Simulation summary

When rutile ruthenium(IV) oxide is calculated with r2SCAN, the reflectance at 58.4 nm by TDDFT is 11.7 %, the reflectance at 30.4 nm by TDDFT is 1.63 %, the depth of absorption at 58.4 nm by TDDFT is 6.4 nm and the depth of absorption at 30.4 nm by TDDFT is 12.7 nm. We ran r2SCAN on Os3IrB4 in P-6m2 and found that its reflectance at 58.4 nm by TDDFT is 39.6 %, its reflectance at 30.4 nm by TDDFT is 1.91 %, its depth of absorption at 58.4 nm by TDDFT is 4.4 nm and its depth of absorption at 30.4 nm by TDDFT is 18.5 nm. When ReRuP in Pnma, #62 is calculated with r2SCAN, the reflectance at 58.4 nm by TDDFT is 42.3 %, the reflectance at 30.4 nm by TDDFT is 0.69 %, the depth of absorption at 58.4 nm by TDDFT is 5.2 nm and the depth of absorption at 30.4 nm by TDDFT is 27.4 nm. When BeSiS$_{3}$ in P4$_{2}$/mnm, #136 is calculated with r2SCAN, the reflectance at 58.4 nm by TDDFT is 15.0 %, the reflectance at 30.4 nm by TDDFT is 0.29 %, the depth of absorption at 58.4 nm by TDDFT is 16.0 nm and the depth of absorption at 30.4 nm by TDDFT is 291.3 nm. We ran r2SCAN on W$_{2}$RuB$_{12}$ in Immm, #71 and found that its reflectance at 58.4 nm by TDDFT is 35.4 %, its reflectance at 30.4 nm by TDDFT is 0.78 %, its depth of absorption at 58.4 nm by TDDFT is 6.3 nm and its depth of absorption at 30.4 nm by TDDFT is 30.6 nm. When LiAlSiS$_{4}$ in P$\bar{4}$2c, #112 is calculated with r2SCAN, the reflectance at 58.4 nm by TDDFT is 5.4 %, the reflectance at 30.4 nm by TDDFT is 0.13 %, the depth of absorption at 58.4 nm by TDDFT is 26.3 nm and the depth of absorption at 30.4 nm by TDDFT is 455.9 nm. When Li$_{5}$Si$_{2}$B$_{12}$ in P2$_{1}$/m, #11 is calculated with r2SCAN, the reflectance at 58.4 nm by TDDFT is 10.0 %, the reflectance at 30.4 nm by TDDFT is 0.34 %, the depth of absorption at 58.4 nm by TDDFT is 17.9 nm and the depth of absorption at 30.4 nm by TDDFT is 95.9 nm. We ran r2SCAN on LaMgAlS$_{4}$ in Imma, #74 and found that its reflectance at 58.4 nm by TDDFT is 6 %, its reflectance at 30.4 nm by TDDFT is 0.34 %, its depth of absorption at 58.4 nm by TDDFT is 16.5 nm and its depth of absorption at 30.4 nm by TDDFT is 133.1 nm. When 2H-vanadium disulfide in P6$_{3}$/mmc, #194 is calculated with r2SCAN, the reflectance at 58.4 nm by TDDFT is 23.7 %, the reflectance at 30.4 nm by TDDFT is 0.12 %, the depth of absorption at 58.4 nm by TDDFT is 11.1 nm and the depth of absorption at 30.4 nm by TDDFT is 119.2 nm. We ran r2SCAN on ReRuOs in Ama2 and found that its reflectance at 58.4 nm by TDDFT is 42.0 %, its reflectance at 30.4 nm by TDDFT is 0.86 %, its depth of absorption at 58.4 nm by TDDFT is 3.7 nm and its depth of absorption at 30.4 nm by TDDFT is 23.7 nm. When aluminium phosphide in Pbam, #55 is calculated with r2SCAN, the reflectance at 58.4 nm by TDDFT is 4.8 %, the reflectance at 30.4 nm by TDDFT is 0.15 %, the depth of absorption at 58.4 nm by TDDFT is 59.6 nm and the depth of absorption at 30.4 nm by TDDFT is 318.1 nm. When ReRuOs$_{2}$ in P$\bar{6}$m2, #187 is calculated with r2SCAN, the reflectance at 58.4 nm by TDDFT is 42.0 %, the reflectance at 30.4 nm by TDDFT is 1.01 %, the depth of absorption at 58.4 nm by TDDFT is 3.6 nm and the depth of absorption at 30.4 nm by TDDFT is 23.3 nm. We ran LDA on MoRe$_{2}$B$_{6}$ in Cmcm, #63 and found that its reflectance at 58.4 nm by TDDFT is 42.8 %, its reflectance at 30.4 nm by TDDFT is 0.80 %, its depth of absorption at 58.4 nm by TDDFT is 5.7 nm and its depth of absorption at 30.4 nm by TDDFT is 22.5 nm. We ran r2SCAN on WRe$_{2}$C in P3m1, #156 and found that its reflectance at 58.4 nm by TDDFT is 44.5 %, its reflectance at 30.4 nm by TDDFT is 0.44 %, its depth of absorption at 58.4 nm by TDDFT is 4.5 nm and its depth of absorption at 30.4 nm by TDDFT is 22.6 nm. We ran r2SCAN on BaBe$_{2}$S$_{3}$ in Cmcm, #63 and found that its reflectance at 58.4 nm by TDDFT is 13.9 %, its reflectance at 30.4 nm by TDDFT is 0.44 %, its depth of absorption at 58.4 nm by TDDFT is 8.9 nm and its depth of absorption at 30.4 nm by TDDFT is 125.0 nm. We ran r2SCAN on Al$_{3}$BC in Pnma, #62 and found that its reflectance at 58.4 nm by TDDFT is 8.8 %, its reflectance at 30.4 nm by TDDFT is 0.38 %, its depth of absorption at 58.4 nm by TDDFT is 36.4 nm and its depth of absorption at 30.4 nm by TDDFT is 98.5 nm. When Al$_{3}$SiS$_{6}$ in P$\bar{6}$, #174 is calculated with r2SCAN, the reflectance at 58.4 nm by TDDFT is 6.6 %, the reflectance at 30.4 nm by TDDFT is 0.18 %, the depth of absorption at 58.4 nm by TDDFT is 24.9 nm and the depth of absorption at 30.4 nm by TDDFT is 405.0 nm. We ran r2SCAN on LiAlSnS$_{4}$ in I$\bar{4}$, #82 and found that its reflectance at 58.4 nm by TDDFT is 5.4 %, its reflectance at 30.4 nm by TDDFT is 0.13 %, its depth of absorption at 58.4 nm by TDDFT is 27.3 nm and its depth of absorption at 30.4 nm by TDDFT is 127.0 nm. We ran r2SCAN on Tc2Os7C in P-6m2 and found that its reflectance at 58.4 nm by TDDFT is 41.8 %, its reflectance at 30.4 nm by TDDFT is 1.16 %, its depth of absorption at 58.4 nm by TDDFT is 3.6 nm and its depth of absorption at 30.4 nm by TDDFT is 20.5 nm. When MgAl2S4 in Imma is calculated with r2SCAN, the reflectance at 58.4 nm by TDDFT is 11.6 %, the reflectance at 30.4 nm by TDDFT is 0.24 %, the depth of absorption at 58.4 nm by TDDFT is 20.4 nm and the depth of absorption at 30.4 nm by TDDFT is 354.4 nm. When CoSi$_{3}$ in Im$\bar{3}$, #204 is calculated with r2SCAN, the reflectance at 58.4 nm by TDDFT is 9.6 %, the reflectance at 30.4 nm by TDDFT is 0.28 %, the depth of absorption at 58.4 nm by TDDFT is 28.5 nm and the depth of absorption at 30.4 nm by TDDFT is 71.8 nm. When MgIrB4 in Pbam is calculated with r2SCAN, the reflectance at 58.4 nm by TDDFT is 27.6 %, the reflectance at 30.4 nm by TDDFT is 1.04 %, the depth of absorption at 58.4 nm by TDDFT is 8.7 nm and the depth of absorption at 30.4 nm by TDDFT is 24.4 nm. We ran r2SCAN on thorium sesquisulfide in Pnma, #62 and found that its reflectance at 58.4 nm by TDDFT is 8.7 %, its reflectance at 30.4 nm by TDDFT is 1.2 %, its depth of absorption at 58.4 nm by TDDFT is 10.2 nm and its depth of absorption at 30.4 nm by TDDFT is 31.6 nm. When Re$_{3}$Ru$_{4}$Pt in P$\bar{6}$m2, #187 is calculated with r2SCAN, the reflectance at 58.4 nm by TDDFT is 36.6 %, the reflectance at 30.4 nm by TDDFT is 0.85 %, the depth of absorption at 58.4 nm by TDDFT is 3.8 nm and the depth of absorption at 30.4 nm by TDDFT is 20.6 nm.